Computed values

DFT (r2SCAN) predicts that Sn4PtRh2 (R-3m) has a formation energy from the elements of -0.46 eV/atom. DFT (r2SCAN) gives Ti3ZrSb4 (R3) a formation energy from the elements of -0.58 eV/atom. r2SCAN+U gives Rb2SrPu2O7 (Aem2) a formation energy from the elements of -2.83 eV/atom. DFT (r2SCAN) gives Mn6ZrGe6 (Immm) a formation energy from the elements of -0.27 eV/atom.